monoclinic GaScIn2N4 (space group Cm, monoclinic), +1% biaxial strain in the (100) plane by MACE-MPA-0 (machine-learned potential) → volume per atom 12.0 Å³ per atom
CuIn2BiSe2 (space group I-4m2) by SOGGA → formation enthalpy -0.14 eV/atom
orthorhombic Cs2TiSe3 (space group Cmcm, orthorhombic), -2% biaxial strain in the (010) plane by HSE06 hybrid DFT (remark: without LO-TO splitting) → ω_max(Γ) 358 cm-1
CF4 phase II, at 1 GPa by HSE06+D3 → theoretical band gap Eg 12.09 eV
monoclinic Al3InS4Se2 (space group Cm, monoclinic) by DFT (PBEsol) → average high-frequency dielectric constant 5.117, long-wavelength refractive index n∞ averaged over polarisation directions 2.262
tetragonal Y2ZrC3 (space group I4/mmm, tetragonal) by MACE-MPA-0 (machine-learned potential) (remark: without LO-TO splitting) → ω_max(Γ) 515 cm-1
orthorhombic Y2Co4SiGeAs2 (space group Amm2, orthorhombic) by PBEsol+DMFT → largest paramagnetic-state d-shell local moment at long times 0.378 μB, largest instantaneous d-shell moment m_inst 1.404 μB, mass enhancement factor 1.680
rhombohedral Ba2AuCu2 (space group R-3m, rhombohedral) by HSE12 → volume per atom 34.6 Å³ per atom
monoclinic Pb3Hg2Se3Te2 (space group Cm, monoclinic), on the lattice of Cd3Hg2Se3Te2 by HSE06 hybrid DFT → theoretical band gap Eg 1.27 eV
tetragonal Co2HfSi2 (space group I4/mmm, tetragonal), -1.5% biaxial strain in the (100) plane by r2SCAN meta-GGA → electronic density of states near the Fermi level (within about 0.2 eV) 0.442 states/eV per atom, ħω_p (directional average) 4.544 eV, direction-averaged ρλ 12.71 10⁻¹⁶ Ω m², strain energy Es 7.278 meV atom⁻¹, mean biaxial stress (tension positive) -6.070 GPa
MgHgZn3S5 (space group R3m) by DFT (PBEsol) (remark: doubtful) → total (electronic + ionic) dielectric constant 10.4
orthorhombic Mg3Cu2Zn (space group Cmmm, orthorhombic) by DFT (PBEsol) → compression modulus 70 GPa
tetragonal ScInN2 (space group P4mm, tetragonal) by HSE06 hybrid DFT → theoretical band gap Eg 1.45 eV
monoclinic GaAl2As2Sb (space group Pm, monoclinic) by MACE-MPA-0 (machine-learned potential) (remark: without LO-TO splitting) → ω_max(Γ) 329 cm-1
FeCo2NiN (space group P4/mmm), on the lattice of FeCo2PdN by PBEsol+SOC → electronic density of states near the Fermi level (within about 0.2 eV) 1.057 states/eV per atom, maximum site-projected spin moment 2.620 μB, magnitude of the largest atomic orbital magnetic moment 0.068 μB
rhombohedral Mg2Zn3STe4 (space group R3m, rhombohedral) by MACE-MPA-0+D3(BJ) (machine-learned potential) → formation enthalpy -0.66 eV/atom